Relaxed structures from a DFT study of the gas-phase protolysis MoHCp(CO)3 + CH3OH → Mo(CH3O)Cp(CO)3 + H2

They can include metastable forms and fragments. Learned potentials proposed many of the starting structures.

A free molecule (9 C, 8 H, 1 Mo and 4 O atoms, singlet), relaxed in ωB97X-D3(BJ):
22
pbc="F F F"
Mo -0.272 -0.413 -0.308
C 1.541 -0.907 2.085
H 1.548 -0.869 3.191
H 2.077 -1.832 1.787
H 2.147 -0.049 1.718
O 0.223 -0.872 1.629
C -1.541 1.479 0.287
H -2.432 1.417 0.909
C -0.226 1.742 0.741
H 0.071 1.827 1.785
C 0.66 1.736 -0.366
H 1.733 1.922 -0.333
C -0.123 1.5 -1.541
H 0.249 1.495 -2.565
C -1.484 1.34 -1.136
H -2.338 1.19 -1.797
C -0.721 -1.277 -2.068
O -0.964 -1.791 -3.063
C 1.428 -1.373 -0.781
O 2.417 -1.848 -1.107
C -1.614 -1.83 0.281
O -2.38 -2.588 0.651
